DFT results

* SrLaMnTaO6 [P21]: r²SCAN+U modulus of rigidity 66 GPa, Young's modulus 172 GPa
* Ge<sub>2</sub>ON<sub>2</sub> [Cmc2<sub>1</sub>, #36]: r²SCAN+rVV10 modulus of rigidity 64 GPa, Young's modulus 152 GPa
* La2Bi4Sn6O21 [Fdd2]: r²SCAN modulus of rigidity 72 GPa, Young's modulus 183 GPa
* Sc<sub>4</sub>CsS<sub>6</sub> [P2/m, #10]: r²SCAN modulus of rigidity 25 GPa, Young's modulus 62 GPa
* BiCa<sub>2</sub>SbO<sub>6</sub> [R3, #146]: r²SCAN modulus of rigidity 54 GPa, Young's modulus 140 GPa
* Ca<sub>3</sub>Sr [Pm-3m, #221]: GGA-PBEsol modulus of rigidity 8 GPa, Young's modulus 20 GPa
* Co<sub>2</sub>HfSi<sub>2</sub> [I4/mmm, #139]: r²SCAN modulus of rigidity 123 GPa, Young's modulus 309 GPa
* Al<sub>5</sub>LiAs<sub>4</sub>Te<sub>2</sub> [Pmc2<sub>1</sub>, #26]: r²SCAN+rVV10 modulus of rigidity 22 GPa, Young's modulus 58 GPa